Calculated properties

bare Ru(0001), reaction triazole → C2H3N3* (with its ring open; triazole = 1,2,4-triazole), 1.01 nm² cell
functional: r²SCAN+rVV10
remark: this method missed its lab check on barriers
activation barrier from the adsorbed state: 0.56 eV
transition-state level, with the zero of energy at the separated reactants: -1.07 eV

Si(111):F with one F per top Si, etch step (*Si)3Si• + IF5(g) → (*Si)3SiF + IF4(g) (the dangling bond taking F from IF5), 1.15 nm² cell
functional: HSE06-D3(BJ)//r²SCAN+rVV10
remark: this method missed its lab check on barriers; semilocal DFT tends to lower or remove radicals' barriers
activation energy from the adsorbed state: 0.24 eV
relative energy of the transition state, with the separated reactants as zero: -0.15 eV
reverse activation energy from the adsorbed products: 1.63 eV
overall activation barrier including product desorption (maximum energy increase from any state to a subsequent one): 0.24 eV

α-cristobalite SiO2(101) surface with a single-silanol density of 4.9 nm⁻², reaction O-SiMe2(NMe2)* + NH2 → O-SiMe2(NMeCH2)* + NH3 (hydrogen abstraction by a radical; following O-H* + SiMe2(NMe2)2 → O-SiMe2(NMe2)* + HNMe2; the grafted Si is bonded to one O of the surface), 1.63 nm² cell
functional: r²SCAN+rVV10
remark: not checked against measurements; depends on whether the radical takes a hydrogen bond
activation energy from the adsorbed state: 0.09 eV
ΔE‡ measured from the infinitely separated reactants: -0.03 eV
reverse activation energy from the adsorbed products: 0.73 eV
effective energy barrier including the desorption step (largest climb from any state to any later state): 0.16 eV

hydroxylated (111) surface of bixbyite-type In2O3, bearing 3.4 bridging OH groups per square nanometre, reaction O-H* + SnMe4 → O-SnMe3* + CH4 (first ligand exchange), 1.78 nm² cell
functional: RPBE//r²SCAN+rVV10
remark: r2SCAN+rVV10 missed its lab check on barriers
activation energy from the adsorbed state: 1.49 eV
ΔE‡ measured from the infinitely separated reactants: 1.85 eV
reverse activation energy from the adsorbed products: 1.57 eV
effective energy barrier including the desorption step (largest climb from any state to any later state): 1.85 eV

amorphous Ta2O5 with 4.7 OH/nm², reaction HfI4 → HfI3* + I*, 1.27 nm² cell
functional: ωB97M-V//r²SCAN+rVV10
remark: r2SCAN+rVV10 missed its lab check on barriers; a lower path may exist; includes a surface proton's move; one patch of a glass that a learned potential made; the saddle covers only part of the step; the slab has a lower form
activation barrier from the adsorbed state: 0.77 eV

bare rutile TiO2(110), reaction SiMe3(NMe2) → SiMe3* + NMe2* (dissociative adsorption), 1.15 nm² cell
functional: ωB97M-V//r²SCAN+rVV10
remark: r2SCAN+rVV10 missed its lab check on barriers; sensitive to the slab's thickness
activation energy from the adsorbed state: 1.06 eV
ΔE‡ measured from the infinitely separated reactants: -0.21 eV
energy barrier of the reverse step: 1.95 eV
overall barrier height, largest energy difference between any state and a later, higher one: 1.06 eV

hydrogen-terminated Al0.25Ga0.75N(0001) surface, reaction H* + H* → H2(g) (recombinative desorption) at two neighbouring top atoms (Ga-H and Ga-H), H on three top atoms in four, 1.04 nm² cell
functional: HSE06-D3(BJ)//r²SCAN+rVV10
remark: r2SCAN+rVV10 missed its lab check on barriers; one random arrangement of the alloy
activation energy: 2.65 eV
reverse activation energy from the adsorbed products: 0.37 eV

amorphous Si3N4, surface groups: 4.3 NH2/nm² + 4.3 NH/nm², reaction N-H* + HfCp(OMe)3 → N-Hf(OMe)3* + CpH (HfCp(OMe)3 = (cyclopentadienyl)trimethoxohafnium), 1.16 nm² cell
functional: r²SCAN+rVV10
remark: this method missed its lab check on barriers; its edge-sharing tetrahedra may be unusually reactive; one patch of a glass that a learned potential made; the slab has a lower form
activation barrier from the adsorbed state: 1.31 eV
transition-state level, with the zero of energy at the separated reactants: -0.01 eV